Simulation summary

LaPd2Al (space group R-3m) by HISS → computed band gap 0.0 eV
AgCuGa4 (space group P4/mmm) by DFT-LDA → computed band gap 0.0 eV
Y4Te3S4 (space group C2/m) by HSE06 hybrid DFT → computed band gap 2.2 eV
Ca2Pd3Al (space group R-3m) by HSE06 hybrid DFT → computed band gap 0.0 eV
BaSrCa2Zn (space group P4/mmm) by DFT (PBEsol) → computed band gap 0.0 eV
Sc3In3Ga2N8 (space group P2/m), under biaxial strain of +1.2% in the (010) plane by GAM → computed band gap 1.2 eV
Ga3PAs2 (space group I-4m2), under biaxial strain of -1.2% in the (001) plane by WC → computed band gap 0.8 eV
NiAg2Zn3 (space group P4/mmm) by BEEF-vdW → computed band gap 0.0 eV
MoVB4 (space group P6/mmm) by OFR2 → computed band gap 0.0 eV
Co6In2CN (space group Fm-3m) by r²SCAN+rVV10 → computed band gap 0.0 eV
delafossite AgInO2 (space group R-3m) by CAM-B3LYP → computed band gap 4.7 eV [experimental value: band gap 2.0 eV]
Na2Hf2O5 (space group C2/m), uniaxially strained by +0.75% along [100] by r2SCAN meta-GGA → computed band gap 4.1 eV
Mg2In3GaO8 (space group R-3m), -3.6% biaxial strain in the (11-20) plane, other dimensions held by HSEsol+SOC → computed band gap 3.9 eV
antifluorite Rb2O (space group Fm-3m) by HSE06 hybrid DFT → computed band gap 2.7 eV
Ca2PdAu (space group Amm2) by DFT-LDA → computed band gap 0.0 eV
Fe7Al2 (space group P-3m1), at 3 GPa by PBEsol+DMFT → computed band gap 0.0 eV